First-principles data

BiSc$_{6}$Se$_{3}$ (space group #11)
functional: r2SCAN
average volume of bismuth atoms by Bader partitioning: 39.0 Å3
average volume of scandium atoms by Bader partitioning: 15.7 Å3
average volume of selenium atoms by Bader partitioning: 31.3 Å3

MgZrNiCu (space group #216)
functional: r2SCAN
average volume of magnesium atoms by Bader partitioning: 5.5 Å3
average volume of zirconium atoms by Bader partitioning: 14.9 Å3
average volume of nickel atoms by Bader partitioning: 21.3 Å3
average volume of copper atoms by Bader partitioning: 20.2 Å3

La3PuO6Cl3 (space group P21)
functional: r2SCAN+U
average volume of lanthanum atoms by Bader partitioning: 18.3 Å3
average volume of plutonium atoms by Bader partitioning: 14.0 Å3
average volume of oxygen atoms by Bader partitioning: 12.5 Å3
average volume of chlorine atoms by Bader partitioning: 26.2 Å3

Ce$_{3}$Ga (space group #221)
functional: r2SCAN
average volume of cerium atoms by Bader partitioning: 25.1 Å3
average volume of gallium atoms by Bader partitioning: 28.6 Å3

Zr$_{5}$Al$_{3}$S (space group #193)
functional: r2SCAN
average volume of zirconium atoms by Bader partitioning: 17.1 Å3
average volume of aluminum atoms by Bader partitioning: 24.5 Å3
average volume of sulfur atoms by Bader partitioning: 19.1 Å3

Nb2NiGe (space group P21/m)
functional: r2SCAN
average volume of niobium atoms by Bader partitioning: 15.0 Å3
average volume of nickel atoms by Bader partitioning: 14.7 Å3
average volume of germanium atoms by Bader partitioning: 17.5 Å3

Zr$_{3}$Cu$_{4}$Sn$_{2}$ (space group #189)
functional: r2SCAN
average volume of zirconium atoms by Bader partitioning: 15.8 Å3
average volume of copper atoms by Bader partitioning: 15.4 Å3
average volume of tin atoms by Bader partitioning: 25.0 Å3

NaAlH$_{3}$ (space group #44)
functional: r2SCAN
average volume of sodium atoms by Bader partitioning: 10.2 Å3
average volume of aluminum atoms by Bader partitioning: 9.4 Å3
average volume of hydrogen atoms by Bader partitioning: 15.7 Å3

Rb$_{3}$As$_{2}$Br$_{9}$ (space group #164)
functional: r2SCAN+rVV10
average volume of rubidium atoms by Bader partitioning: 29.5 Å3
average volume of arsenic atoms by Bader partitioning: 15.6 Å3
average volume of bromine atoms by Bader partitioning: 36.8 Å3

kesterite Cu2ZnSnSe4 (space group I-4)
functional: r2SCAN
average volume of copper atoms by Bader partitioning: 15.4 Å3
average volume of zinc atoms by Bader partitioning: 14.8 Å3
average volume of tin atoms by Bader partitioning: 21.8 Å3
average volume of selenium atoms by Bader partitioning: 29.4 Å3

Ta$_{3}$Te$_{2}$Se$_{4}$ (space group #187)
functional: r2SCAN+rVV10
average volume of tantalum atoms by Bader partitioning: 14.7 Å3
average volume of tellurium atoms by Bader partitioning: 31.1 Å3
average volume of selenium atoms by Bader partitioning: 28.9 Å3

TbCo9Si4 (space group I4/mcm)
functional: r2SCAN
average volume of terbium atoms by Bader partitioning: 15.7 Å3
average volume of cobalt atoms by Bader partitioning: 11.6 Å3
average volume of silicon atoms by Bader partitioning: 12.1 Å3